Simulation summary

r2SCAN+U+rVV10 run on Tutton salt (NH4)2Be2NiF8·6H2O finished: average volume of nitrogen atoms by Bader partitioning = 16.1 Å³, average volume of hydrogen atoms by Bader partitioning = 2.0 Å³, average volume of beryllium atoms by Bader partitioning = 1.3 Å³, average volume of nickel atoms by Bader partitioning = 8.9 Å³, average volume of oxygen atoms by Bader partitioning = 17.2 Å³, average volume of fluorine atoms by Bader partitioning = 16.2 Å³
DFT-r2SCAN run on Mg7Al (space group Fm-3m) finished: average volume of magnesium atoms by Bader partitioning = 17.9 Å³, average volume of aluminum atoms by Bader partitioning = 48.6 Å³
DFT-r2SCAN run on Co6Ge6Zr (space group P6/mmm, no. 191) finished: average volume of zirconium atoms by Bader partitioning = 13.2 Å³, average volume of cobalt atoms by Bader partitioning = 11.3 Å³, average volume of germanium atoms by Bader partitioning = 14.5 Å³
DFT-r2SCAN run on LiMg3Rh2 (space group P-3m1) finished: average volume of lithium atoms by Bader partitioning = 3.5 Å³, average volume of magnesium atoms by Bader partitioning = 6.3 Å³, average volume of rhodium atoms by Bader partitioning = 35.2 Å³
DFT-r2SCAN run on Sr2Pt4Ge3Si (space group P-4m2) finished: average volume of strontium atoms by Bader partitioning = 17.4 Å³, average volume of platinum atoms by Bader partitioning = 24.0 Å³, average volume of germanium atoms by Bader partitioning = 16.2 Å³, average volume of silicon atoms by Bader partitioning = 14.1 Å³
DFT-r2SCAN run on BrCu4Se3 (space group Pmn21, no. 31) finished: average volume of copper atoms by Bader partitioning = 14.6 Å³, average volume of selenium atoms by Bader partitioning = 26.8 Å³, average volume of bromine atoms by Bader partitioning = 28.9 Å³
DFT-r2SCAN run on AsMg2P3Si2 (space group C2, no. 5) finished: average volume of magnesium atoms by Bader partitioning = 6.9 Å³, average volume of silicon atoms by Bader partitioning = 9.8 Å³, average volume of arsenic atoms by Bader partitioning = 35.4 Å³, average volume of phosphorus atoms by Bader partitioning = 34.3 Å³
r2SCAN+rVV10 run on Cs2AgHCl6 (space group P42/mnm) finished: average volume of cesium atoms by Bader partitioning = 37.8 Å³, average volume of silver atoms by Bader partitioning = 17.6 Å³, average volume of hydrogen atoms by Bader partitioning = 2.5 Å³, average volume of chlorine atoms by Bader partitioning = 30.2 Å³
DFT-r2SCAN run on Ag6SnSr2 (space group P-3m1, no. 164) finished: average volume of strontium atoms by Bader partitioning = 19.8 Å³, average volume of silver atoms by Bader partitioning = 23.1 Å³, average volume of tin atoms by Bader partitioning = 29.5 Å³
DFT-r2SCAN run on Ga4InLa2Pd3 (space group P-4m2, no. 115) finished: average volume of lanthanum atoms by Bader partitioning = 22.5 Å³, average volume of palladium atoms by Bader partitioning = 22.6 Å³, average volume of indium atoms by Bader partitioning = 21.8 Å³, average volume of gallium atoms by Bader partitioning = 17.4 Å³
r2SCAN+rVV10 run on Ca2In3PaTe6 (space group C2/m) finished: average volume of calcium atoms by Bader partitioning = 15.0 Å³, average volume of indium atoms by Bader partitioning = 29.5 Å³, average volume of protactinium atoms by Bader partitioning = 22.5 Å³, average volume of tellurium atoms by Bader partitioning = 44.1 Å³
DFT-r2SCAN run on AlPdSr (space group P4/nmm, no. 129) finished: average volume of strontium atoms by Bader partitioning = 22.7 Å³, average volume of palladium atoms by Bader partitioning = 39.7 Å³, average volume of aluminum atoms by Bader partitioning = 10.7 Å³